With DFT-r2SCAN, we obtain for Cu1 Nd1 Sb2 (space group P4/nmm, no. 129) an rms Fermi velocity of 0.85 ×10⁶ m/s, a logarithmic average phonon frequency ω_log of 9.4 meV, a coupling-weighted RMS phonon energy of 12 meV, a λ⟨(ħω)²⟩ of 64 meV², an energy below which phonons contribute 50% of the EPC constant λ of 12 meV and a ħω_max of 22 meV.

With PBEsol + spin-orbit coupling, we obtain for Ir2 Nb5 Ti1 (space group P-4m2, no. 115) an rms Fermi velocity of 0.42 ×10⁶ m/s, a logarithmic average phonon frequency ω_log of 20 meV, a coupling-weighted RMS phonon energy of 22 meV, a λ⟨(ħω)²⟩ of 170 meV², an energy below which phonons contribute 50% of the EPC constant λ of 20 meV and a ħω_max of 41 meV.

With DFT-r2SCAN, we obtain for Ir1 Ni1 Ti1 (space group P63/mmc, no. 194) an rms Fermi velocity of 0.36 ×10⁶ m/s, a logarithmic average phonon frequency ω_log of 19 meV, a coupling-weighted RMS phonon energy of 22 meV, a λ⟨(ħω)²⟩ of 190 meV², an energy below which phonons contribute 50% of the EPC constant λ of 19 meV and a ħω_max of 39 meV.

Calculations on Al2 Ho1 (space group Fd-3m, no. 227) with DFT-r2SCAN yield an rms Fermi velocity of 0.41 ×10⁶ m/s, a logarithmic average phonon frequency ω_log of 19 meV, a coupling-weighted RMS phonon energy of 24 meV, a λ⟨(ħω)²⟩ of 250 meV², an energy below which phonons contribute 50% of the EPC constant λ of 22 meV and a ħω_max of 50 meV.

Calculations on La1 Pd1 (space group Cmcm, no. 63) with DFT-r2SCAN yield an rms Fermi velocity of 0.57 ×10⁶ m/s, a logarithmic average phonon frequency ω_log of 7.9 meV, a coupling-weighted RMS phonon energy of 9.3 meV, a λ⟨(ħω)²⟩ of 40 meV², an energy below which phonons contribute 50% of the EPC constant λ of 8.3 meV and a ħω_max of 17 meV.

With PBEsol + spin-orbit coupling, we obtain for B1 Ir3 Sc1 (space group Pm-3m, no. 221) an rms Fermi velocity of 0.44 ×10⁶ m/s, a logarithmic average phonon frequency ω_log of 13 meV, a coupling-weighted RMS phonon energy of 19 meV, a λ⟨(ħω)²⟩ of 130 meV², an energy below which phonons contribute 50% of the EPC constant λ of 12 meV and a ħω_max of 97 meV.

With PBEsol + spin-orbit coupling, we obtain for CsCl-type CaHg (space group Pm-3m) an rms Fermi velocity of 0.71 ×10⁶ m/s, a logarithmic average phonon frequency ω_log of 7.2 meV, a coupling-weighted RMS phonon energy of 11 meV, a λ⟨(ħω)²⟩ of 45 meV², an energy below which phonons contribute 50% of the EPC constant λ of 6.0 meV and a ħω_max of 23 meV.

Calculations on Ga1 Hf2 N1 (space group P63/mmc, no. 194) with PBEsol + spin-orbit coupling yield an rms Fermi velocity of 0.54 ×10⁶ m/s, a logarithmic average phonon frequency ω_log of 18 meV, a coupling-weighted RMS phonon energy of 28 meV, a λ⟨(ħω)²⟩ of 270 meV², an energy below which phonons contribute 50% of the EPC constant λ of 16 meV and a ħω_max of 70 meV.

With PBEsol + spin-orbit coupling, we obtain for Hf2 Ni1 (space group I4/mcm, no. 140) an rms Fermi velocity of 0.16 ×10⁶ m/s, a logarithmic average phonon frequency ω_log of 10 meV, a coupling-weighted RMS phonon energy of 13 meV, a λ⟨(ħω)²⟩ of 77 meV², an energy below which phonons contribute 50% of the EPC constant λ of 11 meV and a ħω_max of 29 meV.

With DFT-r2SCAN, we obtain for Al2 Hf1 Pd4 Y1 (space group P-6m2, no. 187) an rms Fermi velocity of 0.52 ×10⁶ m/s, a logarithmic average phonon frequency ω_log of 14 meV, a coupling-weighted RMS phonon energy of 18 meV, a λ⟨(ħω)²⟩ of 130 meV², an energy below which phonons contribute 50% of the EPC constant λ of 15 meV and a ħω_max of 38 meV.

With PBEsol + spin-orbit coupling, we obtain for Au2 Hf1 In1 (space group Fm-3m, no. 225) an rms Fermi velocity of 0.88 ×10⁶ m/s, a logarithmic average phonon frequency ω_log of 6.3 meV, a coupling-weighted RMS phonon energy of 8.2 meV, a λ⟨(ħω)²⟩ of 34 meV², an energy below which phonons contribute 50% of the EPC constant λ of 5.8 meV and a ħω_max of 19 meV.

Calculations on Ga2 Li1 Pt1 (space group Fm-3m, no. 225) with DFT-r2SCAN yield an rms Fermi velocity of 1.17 ×10⁶ m/s, a logarithmic average phonon frequency ω_log of 11 meV, a coupling-weighted RMS phonon energy of 16 meV, a λ⟨(ħω)²⟩ of 130 meV², an energy below which phonons contribute 50% of the EPC constant λ of 10 meV and a ħω_max of 46 meV.